A 2D form of VSe2 (constrained to the SnSe2 lattice) was studied in DFT-PBEsol, where its net moment equals 0.3 μB/atom.
Within DFT-PBE, Pd3Co5Si2Ge2 in Pmm2, No. 25 (at a pressure of 4.5 GPa) is found to have a net moment of 0.1 μB/atom.
Within DFT-PBEsol, CoRu2 in P-3m1 is found to have a net moment of 0.3 μB/atom.
Within DFT (LDA), Re4S3Se3Te2 in P3m1, No. 156 (constrained to the W4S3Se3Te2 lattice) is found to have a net moment of 0.0 μB/atom.
Within DFT-r2SCAN, FeMnBa2O6 in P4/mmm, No. 123 ((001)-plane biaxial strain: +1%) is found to have a net moment of 0.7 μB/atom.
SnCdCu2O4 in P-3m1, No. 164 ((0001)-plane biaxial strain: +0.75%) was studied in PW91, where its net moment equals 0.0 μB/atom.
Within PBEsol+U, Mn2K3Cl7 in I4/mmm, No. 139 is found to have a net moment of 0.8 μB/atom.
Within HSE03, VLiBr4 in I4_1md, No. 109 is found to have a net moment of 0.3 μB/atom.
PtTiTe4 in P2/m, No. 10 was studied in PBE+D3(BJ), where its net moment equals 0.0 μB/atom.
B2 CoAl in Pm-3m (on the lattice of CoFe) was studied in DFT-PBE, where its net moment equals 0.0 μB/atom.
Within DFT-PBE, SnPt2Mn2Sb in R3m, No. 160 is found to have a net moment of 1.3 μB/atom.
Within DFT-PBEsol, Ni2Pd3Co in C2/m, No. 12 (uniaxial [001] strain of -3%) is found to have a net moment of 0.7 μB/atom.